First-principles data

With r2SCAN meta-GGA, we obtain for SrCaPb2S4 (space group P4/nmm) a CBM effective mass of 0.25 m_0.
With r2SCAN+D4, we obtain for ordered LiBr₀.₅Cl₀.₅ (space group R3̄m) a net magnetization of 0.00 μB per atom.
With r2SCAN meta-GGA, we obtain for high-temperature LaIr₂Si₂ a net magnetization of 0.00 μB per atom.
Calculations on K₃AgO₂ (space group Ibam) with r2SCAN meta-GGA yield a net magnetization of 0.00 μB per atom.
Calculations on KSrNbO₄ (space group P4/nmm) with r2SCAN meta-GGA yield a heat of formation of -2.90 eV per atom.
Calculations on brucite (MDH) with HSE06+D3 yield a computed smallest valence-to-conduction band separation at the same k-point of 6.56 eV, a calculated density of 2.51 g/cm3 and an E_compound − E_competing phases of -5 meV atom⁻¹. In experiments on it, the density is 2.4 g/cm³ (293 K).
Calculations on LaTaO4 (space group Cmc21) with HSE06 hybrid DFT yield a computed E_g of 5.06 eV.
Calculations on In₄Te₅ (space group P3̄m1) with r2SCAN+rVV10 yield a calculated density of 6.60 g/cm3, an E_compound − E_competing phases of 25 meV atom⁻¹, an E_coh of 2.97 eV per atom and a total DOS at the Fermi energy of 0.21 per eV per atom.